Computed values

Q: What does PET-MAD-S 1.6 (machine-learned potential) give for Au2MgSiTe4 [I-4] (remark: without LO-TO splitting)?
A: The highest zone-center phonon frequency is 325 cm-1.